Computed values

diamond cubic Si, zinc–copper complex (Zn_Si–Cu_i), charge 0, spin 1/2, about Cs symmetry, nucleus: Si with 3 Si at 2.34 to 2.36 Å, 1 Zn at 2.42 Å and 1 Cu at 2.64 Å, 3.93 Å from the atom with the most spin by DD-PBE0 on HSE06 geometries => local spin population from Voronoi analysis 0.005 electrons
β-Si3N4 (P63/m), Y on Si's site, charge -2, spin 1/2, about Cs symmetry, nucleus: Si with 4 N at 1.65 to 1.81 Å, 2.9 Å from the atom with the most spin, mean of 2 alike by PBEsol on HSE06 geometries (remark: this charge is never the stable one) => local spin population from Voronoi analysis 0.144 electrons
4H-SiC, vacancy–hydrogen complex (V_C–H_i), 4H polytype, charge 0, spin 1/2, on the quasi-cubic site of C, about Cs symmetry, nucleus: Si with 1 H at 1.56 Å and 3 C at 1.86 to 1.88 Å, 3.26 Å from the atom with the most spin by r²SCAN on HSE06 geometries => local spin population from Voronoi analysis 0.120 electrons
o-HfO2 (Pca21), hafnium monovacancy (VHf), charge -3, spin 1/2, about C1 symmetry, nucleus: Hf with 7 O at 2.00 to 2.31 Å, 4.15 Å from the atom with the most spin by r²SCAN on HSE06 geometries (remark: this charge is never the stable one; the electron may be partly the host's own) => local spin population from Voronoi analysis 0.007 electrons
quartz (SiO2) (P3221), aluminum–fluorine complex (Al_Si–F_i), charge -1, spin 1/2, about C1 symmetry, nucleus: F with 1 Si at 1.75 Å and 1 O at 1.99 Å, part of the defect, 1.99 Å from the atom with the most spin by r²SCAN on HSE06 geometries => local spin population from Voronoi analysis 0.254 electrons